DFT results

InGaZnO₄ in a low-density amorphous state at 5.53 g/cm³, O atom (bonded to 2 In and 2 Zn; 3.42 Å from the defect) at an O vacancy holding two H (charge 0; as two H on metals; the missing O was bonded to 3 In and 1 Ga; nearest metals Ga at 1.9 Å, In at 2.3 Å, In at 2.4 Å, In at 2.8 Å and In at 3.6 Å) by LAK on r2SCAN geometries (remark: such values missed their lab check; a learned potential made the glass; includes a lasting rearrangement of the glass) → ¹⁷O NMR quadrupolar coupling parameter C_Q 2.50 MHz
F-terminated α-cristobalite SiO₂(101) surface (4.9 F/nm²) after adsorption of 4.9 HF molecules per nm², reaction HF(g) → HF(surface, split or whole), lateral cell area of 1.63 nm² by HSE06//r2SCAN+rVV10 (remark: not checked against measurements; a rebuilt layer, which a real surface needn't reach) → mean energy change of the reaction on going from zero to this coverage -0.43 eV, mean energy change of the reaction on going from 3.7 nm⁻² to this coverage -0.52 eV
clean ruthenium (0001) surface, methoxo(methyl)bis(methylcyclopentadienyl)hafnium adsorbed on a full inhibitor layer of (dimethylamino)trimethylsilane (bound by SiMe3(NMe2) → SiC5H14N* + ½ H2; 1.9 per nm²), lateral cell area: 1.57 nm² by transition-state theory on optB88-vdW//r2SCAN+rVV10 (remark: not checked against measurements; with estimated vibrations) → log10 of the first-order rate constant for molecular desorption in s⁻¹ at 150 °C 10.0, log10 of the first-order rate constant for molecular desorption in s⁻¹ at 250 °C 11.7, log10 of the first-order rate constant for molecular desorption in s⁻¹ at 350 °C 12.8